DFT results

With HSE06, we obtain for Sn3V4O16 in C2/m a theoretical direct gap E$_{g}$^dir of 2.35 eV and a bandgap calculated with spin–orbit coupling (SOC) of 2.16 eV.
With r2SCAN+U, we obtain for tetragonal Fe$_{14}$O$_{33}$Sr$_{12}$ in I$\bar{4}$, #82 a theoretical direct gap E$_{g}$^dir of 1.71 eV.
With HSE06, we obtain for Bi2TeS2 in Pnma a theoretical direct gap E$_{g}$^dir of 0.95 eV.
Calculations on tetragonal Be$_{2}$GeP$_{4}$Si in I$\bar{4}$, #82 with HSE06 yield a theoretical direct gap E$_{g}$^dir of 1.91 eV, a mass per unit volume of 2.97 g/cm^3 and an energy above the convex hull of competing phases of 1 meV/atom.